Calculated properties

BiInSb2Se6 (R3m) | HSE06+D3(BJ) | theoretical minimum direct band gap 0.671 eV
Cu2GaAlO4 (Pmma) | r2SCAN+D3(BJ)-ATM | cell volume per atom 10 Å^3/atom
AlBiO4 (Cmmm) | r²SCAN | cell volume per atom 11 Å^3/atom
Ti2WMoS2Se6 (Pmm2), (010) in-plane biaxial strain of -2% | HSE06+D3(BJ) | DOS near EF (about ±0.4 eV) 0.295 states/eV per atom | ΔE vs. the undeformed cell 11.34 meV per atom | direction-averaged in-plane stress σip (positive for tension) -4.893 GPa
BeHgMnTe3 (Imm2) | revPBE0 (remark: not the ground state) | theoretical VBM–CBM gap 2.0 eV
ScRhPdCd (F-43m) | LDA | cell volume per atom 16 Å^3/atom
Al4NAs2P (I-4) | PET-OMAD-S (machine-learned potential) | shear modulus (VRH average) 44.46 GPa | Young's modulus (Voigt–Reuss–Hill average) 115.2 GPa | elastic constant C11 132.2 GPa | elastic constant C12 74.97 GPa | elastic constant C13 74.19 GPa | elastic constant C33 132.4 GPa
Ta3W2V (P4/mmm) | SevenNet-l3i5 (machine-learned potential) | lowest zone-center optical phonon frequency (negative if imaginary) 63.62 cm-1